DFT results

Crystal & Case & Method & Remark & Result \\
\hline
gas-phase dissociative electron attachment e⁻ + Mg(EtCp)F → Mg(EtCp) + F⁻ & - & B2GP-PLYP-D3(BJ)//ωB97X-D3(BJ) & not checked against measurements & thermodynamic energy threshold E$_{thr}$ at 0 K 2.71 eV \\
Ru(CH$_3$C(CH)C(CH$_2$)CH$_3$)(CO)$_3$(ads) → Ru(CO)$_3$(ads) + CH$_3$C(CH)C(CH$_2$)CH$_3$(ads) on Ru(0001) & - & harmonic transition-state theory on r2SCAN+rVV10//rev-vdW-DF2 & the same calculation in rev-vdW-DF2 missed its lab check on barriers; a ligand is bound by another atom than usual & base-10 logarithm of the per-site reverse rate constant in s⁻¹ at 300 °C and unit coverages 6.3 \\
porous OSG (SiCOH) with CH3/Si = 2/3 (Si$_{27}$C$_{18}$O$_{45}$H$_{54}$ cell) & one NO molecule, at the bottleneck of one simulation cell, centered 2.66 Å from the nearest atom of the unperturbed glass, shortest guest–host contact N···H 2.71 Å & r2SCAN+rVV10 & the glass is a bond-switching model; the search can miss sites where the gas takes an electron or reacts; the top is approximate, as no saddle converged & hopping distance for the barrier crossing 2.7 Å; largest net atomic displacement in the glass network on barrier crossing 0.3 Å; energy barrier for that single jump from its higher-energy side at coarser settings 0.01 eV; single-hop migration barrier from the deeper site (coarser settings) 0.03 eV \\
clean (111) surface of platinum & surface Pt atom (bonded to 9 Pt, and to Si of the adsorbate; 0.1 Å above the adsorbate-free surface's top heavy atom; one of 2 alike) beside reacted SiH3(NiPr2) (split into C6H14NSi (on Pt) and 3 × H (on Pt)), adsorbed at a surface density of 0.94 × 10¹⁴ per cm² & r2SCAN on r2SCAN+rVV10 geometries & other products may be lower & ground-state partial charge on Pt from Bader analysis -0.47 e; Q$_{Bader}$ of Pt (final state, incl. core-hole charge) -0.33 e; initial-state Pt 4f7/2 CLS range over like atoms (max − min) 0.12 eV \\
InSb (indium(III) antimonide) & Mn$_{\mathrm{In}}$ center & r2SCAN+rVV10 & - & Bader charge on Mn for defect charge state q = -1 0.78 e \\
HfO2/SiO2 on Si(110) & O atom (bonded to 2 Hf at 1.89 to 2.06 Å with an angle of 132°; 3.4 Å from the defect's centre; 3.2 Å into the amorphous HfO2 from the SiO2/HfO2 interface nearest the channel's lower face) at interstitial H (charge -1; 3.7 Å into the amorphous HfO2 from the SiO2/HfO2 interface nearest the channel's lower face) in a stack & r2SCAN ΔSCF on HSE06 geometries & atoms' shifts narrowly missed their lab check; one small model of the interface; includes a wider rearrangement of the stack; includes this model's interface dipole & O 1s BE shift vs. the mean BE inside defect-free a-SiO$_2$ on the channel's top surface -2.81 eV \\
amorphous Ga-Zn oxide (Ga:Zn = 2:1) & O atom (of those within 4 Å) whose 1s level changes most at an O vacancy (charge 0) & r2SCAN with a full core hole & such values missed their lab check; a learned potential made the glass; some sites include a lasting rearrangement of the glass & avg. O K-edge XAS ΔE$_{onset}$ (11 sites bonded to 2 Ga + 1 Zn, ref. same atom without defect) -0.31 eV; per-atom defect-induced shift of the O K-edge onset, averaged over the 13 O sites coordinated by 3 Ga -0.47 eV; avg. O K-edge XAS ΔE$_{onset}$ (3 sites bonded to 1 Ga + 3 Zn, ref. same atom without defect) -0.14 eV; site-averaged oxygen K-edge X-ray absorption centroid shift (32 sites, each referenced to the same atom without the defect) 0.03 eV; O K-edge XAS center-of-mass shift relative to the same atom with no defect (bottom of the range over 32 sites) -0.36 eV; O K-edge XAS center-of-mass shift relative to the same atom with no defect (top of the range over 32 sites) 0.37 eV \\
AbC BaC-stacked HfSSe on HfS$_2$, with HfSSe ordered Se-Hf-S from the bottom & stacking listed bottom to top, anions in uppercase, layers strained to a common in-plane lattice constant & HSE06 on r2SCAN+rVV10 geometries & not checked against measurements & calculated band gap E$_g$ 1.35 eV \\